Calculated properties

At the r2SCAN+D3(BJ) level, arsenic on the sulfur site (site 2 of 4) in NbMoS4 (space group P-3m1, #164) (12.5% As-doped) shows a density of states within about 0.4 eV of the Fermi level of 0.358 states/eV per atom.

According to DFT-PBEsol, NiPtMn2 (space group I4/mmm, #139) (remark: not the ground state) has a density of states within about 0.4 eV of the Fermi level of 0.599 states/eV per atom, a spin polarisation near the Fermi level of -17.21 % and a largest spin moment on one atom of 3.672 μB.